{"formula": "Pt3NiCo8W4", "sg": "I4/mmm", "xc": "r²SCAN", "N(E) within ~0.4 eV of E_F [states/eV per atom]": 0.952, "mixing energy relative to WCo2Pt and WCo2Ni in the P4/mmm structure [meV per atom]": 3.108}
{"formula": "CaZrMn4Si4", "sg": "P4/mmm", "case": "Sc substituting for Zr, 1 in 4", "xc": "r²SCAN", "N(E) within ~0.4 eV of E_F [states/eV per atom]": 0.478, "spin polarization near E_F [%]": -29.77, "total magnetic moment per cell [Bohr magnetons]": 36.76, "maximum local spin moment [Bohr magnetons]": 2.498}
{"formula": "FeBaSi3", "sg": "I4mm", "case": "neutral vacant iron site (Va_Fe), 25-atom cell", "xc": "optB86b-vdW", "N(E) within ~0.4 eV of E_F [states/eV per atom]": 0.581}
{"formula": "GaV2C", "sg": "P6_3/mmc", "case": "iridium incorporated on the gallium sublattice (Ir_Ga), 1 in 8", "xc": "GGA-PBEsol", "N(E) within ~0.4 eV of E_F [states/eV per atom]": 0.551}